* LuNbO6Sr2 (space group #87): HSE06 calculated E_g (direct) 4.91 eV
* ClZr (space group #164): PBEsol Allen–Dynes logarithmic average frequency 13.9 meV, London penetration depth λ_L in the clean limit 118 nm, intrinsic coherence length ξ_0 17 nm, superconducting gap anisotropy on the Fermi surface 29 %, electron–phonon coupling constant times mean square phonon energy 264 meV²
* KPtSb (space group P63/mmc): r2SCAN theoretical density 6.52 g/cm3, cohesive energy 3.49 eV atom⁻¹, electronic density of states at the Fermi level N(E_F) 0.77 per eV per atom
* CaF6Si (space group #148): PBE average volume per atom 15.4 Å^3/atom
* Al2BaO8Si2 (space group #147): AFQMC on cohesion (with the RPA's size correction) AFQMC cohesive energy 6.43 eV atom⁻¹, proportion of the cohesion energy arising from correlation effects 28 %
* LiAsF4 (space group C2): r2SCAN bulk modulus 9 GPa
* Ba6Mn2O18PdTe3 (space group #71): r2SCAN+U E_form -2.27 eV atom⁻¹
* PbS3Sn (space group #11): r2SCAN net spin moment 0.00 μB/atom